- baddeleyite (zirconium oxide), zirconium-site manganese (Mn_Zr), spin-polarized, total moment 3 μB at charge state 0 and 4 μB at charge state -1: HSE06 hybrid DFT configuration coordinate displacement ΔQ for the 0/-1 transition 2.38 amu^½ Å, largest single-atom relaxation between charge states 0 and -1 0.26 angstrom
- HZO [Pc, no. 7], tungsten–hydrogen complex (W_Hf–Hᵢ), M_tot = 2 μ_B at q = -1, M_tot = 1 μ_B at q = -2, metastable state at q = -2: HISS configuration coordinate displacement ΔQ for the -1/-2 transition 4.94 amu^½ Å, largest single-atom relaxation between charge states -1 and -2 0.25 angstrom
- α-aluminium oxide, tungsten in an interstitial position (Wᵢ), spin-polarized, total moment 1 μB at charge state -1 and 0 μB at charge state -2: DD-r²SCAN (remark: one charge is never the lowest (negative U)) configuration coordinate displacement ΔQ for the -1/-2 transition 1.29 amu^½ Å, largest single-atom relaxation between charge states -1 and -2 0.10 angstrom
- beta-silicon nitride [P6₃/m, no. 176], magnesium–titanium complex (Mg_Si–Ti_Si), spin-polarized, total moment 0 μB at charge state -2 and 1 μB at charge state -3: DD-r²SCAN (remark: the pair isn't bound at some charges) configuration coordinate displacement ΔQ for the -2/-3 transition 1.01 amu^½ Å, largest single-atom relaxation between charge states -2 and -3 0.10 angstrom